According to AM05, TaPt$_{2}$ (Cmcm) (+1.5% axial strain in the [100] direction) has a calculated band gap of 0.00 eV.

At the SG4 level, Ga$_{5}$P$_{4}$Sb (R3m) shows a lowest optical phonon at the zone centre (negative if imaginary) of 37.64 cm⁻¹.

At the TM level, InAl$_{5}$N$_{4}$P$_{2}$ (R3) shows an electron effective mass of 0.26 m_e.

According to LAK, NaSnGaF$_{6}$ (P312) (remark: doubtful: it includes the strain energy of another functional's geometry) has a formation energy of -2.89 eV/atom.

According to DFT (r2SCAN), Nb2Tl (I4/mmm) has a lattice constant a of 3.519 Å, a lattice constant c of 9.536 Å, a density of 10.97 g/cm³ and a mean distance to the nearest neighbour of 2.883 Å.

At the SCAN level, Hf2TiFe6Sn3 (Immm) (remark: doubtful: it includes the strain energy of another functional's geometry) shows a formation energy of -0.22 eV/atom.

According to PET-OMat-S (machine-learned potential), CrAg$_{3}$S$_{4}$ (P$\bar{4}$3m) has a lowest optical phonon at the zone centre (negative if imaginary) of 38.10 cm⁻¹.

According to RPA@r2SCAN, Sr$_{2}$PdPtH$_{8}$ (C2/m) has an energy of mixing from SrPtH4 and SrPdH4 in the Immm structure of 1.797 meV/atom.

At the DFT (PBEsol) level, epsilon-dititanium nitride (remark: without LO-TO splitting) shows a highest zone-center phonon of 657 cm-1.

At the hybrid DFT (HSE06) level, VPbO$_{2}$ (R$\bar{3}$m) (+3% axial strain in the [1$\bar{1}$00] direction) (remark: doubtful) shows an energy relative to the unstrained cell of -8.086 meV/atom.

According to DFT (PBEsol), KCsS (P63/mmc) has a lowest optical phonon at the zone centre (negative if imaginary) of 29.14 cm⁻¹.

At the TM level, Sc$_{3}$AlN (Cmmm) shows a density of states within about 0.2 eV of the Fermi level of 0.573 states/eV per atom.

According to DFT (r2SCAN), Ga5N2As3 (Imm2) has a formation energy of -0.29 eV/atom.

According to DFT (LDA), RbKS (F$\bar{4}$3m) has an electron effective mass of 0.32 m_e.

According to MACE-MPA-0 (machine-learned potential), Hf$_{2}$ZrGa$_{3}$ (Cmmm) (+2.25% (001) biaxial strain, out-of-plane dimension fixed) has an energy relative to the unstrained cell of 12.30 meV/atom and a mean in-plane stress, positive in tension of 4.465 GPa.

Experimentally, C (phase not stated) has a band gap of 5.5 eV (indirect). At the TPSS level, lonsdaleite (C) (P63/mmc) shows a calculated band gap of 3.34 eV.